DFT results

Calculations on C on N's site next to Ga on Al's site in wurtzite AlN (space group P63mc) (charge -1) with r2SCAN (remark: such values missed their lab check) yield a mean initial-state N 1s binding energy shift of 3 atoms at 2.5 Å from the defect centre, relative to the pristine crystal of -0.49 eV, a mean initial-state N 1s binding energy shift of 2 atoms at 3.3 Å from the defect centre, relative to the pristine crystal of -0.55 eV and a mean initial-state N 1s binding energy shift of 3 atoms at 3.9 Å from the defect centre, relative to the pristine crystal of -0.58 eV.